Calculations on a neutral Ca vacancy in BaCaGa2Si2 (P63/mmc) (36-atom cell, from the pure elements) with HSE06 (remark: doubtful: it includes the strain energy of another functional's geometry) yield a ΔE<sub>f</sub> of 2.4 eV.